formula; space group; method; formation energy referenced to the Fm3̄m phases of KI and CsI [meV atom⁻¹]
CsKI₂; P4/mmm, tetragonal; PET-OMAD-S (machine-learned potential); 24.15